Simulation summary

## ordered In0.5Ga0.25Al0.25P (P-4m2, #115), +1% (001) biaxial strain
GW (G0W0@PBE) results
theoretical minimum direct band gap: 1.918 eV

## Cd5SnS5Se (P3m1, #156), external pressure of 0.5 GPa
PBE results
theoretical minimum direct band gap: 0.770 eV

## ordered CsAl0.5Ga0.5S2 (C2, #5), +1.2% (001) biaxial strain
GW (G0W0@PBEsol) results
theoretical minimum direct band gap: 4.933 eV

## Pb2ZnSSe2 (Cm, #8)
HSE06@PBE results
theoretical minimum direct band gap: 2.083 eV